Computed values

K2SnAs2Se6 (P-3) by r2SCAN+rVV10 -> electron effective mass in the ab plane 0.42 m0, c-axis electron effective mass 0.73 m0
Mn2Ni5Ge (Pbam, orthorhombic) by DFT (r2SCAN) -> electron occupation of the 3d subshell per manganese atom 5.6, occupied Mn 3d band centre relative to EF -2.97 eV, electron occupation of the 3d subshell per nickel atom 8.9, occupied Ni 3d band centre relative to EF -2.27 eV, electron occupation of the 4s subshell per germanium atom 1.5, occupied Ge 4s band centre relative to EF -9.98 eV
Sr2Ca3Ag4 (P21/c, monoclinic) by DFT (r2SCAN) -> volume 30.0 Å³ per atom
Cs2TlCl3 (R-3c, rhombohedral) by hybrid DFT (HSE06) -> calculated direct gap Eg^dir 4.61 eV, calculated band gap including spin-orbit coupling 3.94 eV, calculated minimum direct band gap with spin-orbit coupling 3.94 eV
Li2Cu2PoO6 (C2/m) by DFT (r2SCAN) -> calculated direct gap Eg^dir 0.93 eV, calculated band gap including spin-orbit coupling 0.93 eV
Sc4CoAs (Pnma, orthorhombic) by DFT (r2SCAN) -> maximum ρλ over the transport axes 230 ×10⁻¹⁶ Ω m², spin polarization of the current 14 %
C26H32N2O8 (P-1, triclinic) by r2SCAN+rVV10 -> energy offset between the first and second valence bands 0.00 eV
La2Pd3AuSn2 (P3m1, trigonal) by DFT (r2SCAN) -> wavelength at the reflectance minimum 460 nm, dip reflectivity R_dip 35 %